Simulation summary

With DFT-PBEsol, we obtain for monoclinic (P21/c) Hf0.5Zr0.5O2 with Ga on 9.38% of the cation sites and P on 9.38% of the cation sites (stress-free, one quasi-random Hf13Zr13Ga3P3O64 cell) an average low-frequency dielectric constant at constant strain of 18.7, an ε_min^S (static, smallest principal value) of 16.2, a second-largest principal static permittivity at constant strain of 18.0 and a largest principal static relative permittivity ε^S of 22.1.
With DFT-HSE06, we obtain for a Ga substitutional on Al adjacent to a N monovacancy in wurtzite aluminum nitride (charge -2, spin 1/2, about Cs symmetry, nucleus: Al with 4 N at 1.86 to 1.90 Å, 5.25 Å from the atom with the most spin, mean of 2 alike) a quadrupole coupling constant CQ(²⁷Al) of -2.96 MHz, a ηQ of 0.71, a Voronoi spin population of the atom of 0.010 electrons, a s contribution to the site's PAW-sphere spin magnetisation of 0.003 electrons, a Np↑ − Np↓ in the atom's PAW sphere of 0.003 electrons and an atomic d spin population ρd (PAW sphere) of 0.001 electrons.